single Cu adatom on graphene under 3% of biaxial tension; r²SCAN+rVV10; shortest interatomic distance to C at the equilibrium adsorption site (lowest in energy) 2.11 Å; adatom height at the lowest-energy site, relative to the outermost atom of the clean surface 2.03 Å; Bader charge at the preferred adsorption site 0.19 e; magnitude of the adatom's Hirshfeld magnetic moment (spin only) at the lowest-energy site 0.69 μB
single Ir adatom on uncoated TaC(100); r²SCAN+rVV10; shortest interatomic distance to C at the equilibrium adsorption site (lowest in energy) 1.88 Å; adatom height at the lowest-energy site, relative to the outermost atom of the clean surface 1.67 Å; Bader charge at the preferred adsorption site -0.64 e; magnitude of the adatom's Hirshfeld magnetic moment (spin only) at the lowest-energy site 0.00 μB
single Cu atom adsorbed on the Ir(111) surface at 1/4 ML C coverage; r²SCAN+rVV10 (remark: the added element's arrangement is assumed); shortest interatomic distance to C at the equilibrium adsorption site (lowest in energy) 1.93 Å; adatom height at the lowest-energy site, relative to the outermost atom of the clean surface 0.86 Å; Bader charge at the preferred adsorption site 0.48 e; magnitude of the adatom's Hirshfeld magnetic moment (spin only) at the lowest-energy site 0.00 μB